First-principles data

Formula  System  Theory  Remark  Result
unsupported 7-cation-layer ZrO2 (100) slab cleaved from the tetragonal P42/nmc phase  indexed on a 3.6 × 3.6 × 5.2 Å cell, bare  HSE06 on r²SCAN+rVV10 geometries  not checked against measurements  surface energy γ (mean of both faces) 1.4 J/m²; energy with respect to the bulk monoclinic (P21/c) phase 557.5 meV per cation; relative energy of the parent bulk polymorph, referenced to bulk monoclinic P21/c 95.3 meV per cation; vacuum-level difference ΔE_vac between the two sides (absolute value) 0.01 eV
gaseous CHF2Cl⁺  doublet, cation of: chlorodifluoromethane  ωB97X-D3(BJ)  -  q_Hirshfeld(C) 0.37 e; q_Hirshfeld(H) 0.16 e; q_Hirshfeld per F atom 0.09 e; q_Hirshfeld(Cl) 0.29 e; Hirshfeld spin on C 0.00; Hirshfeld spin on H 0.00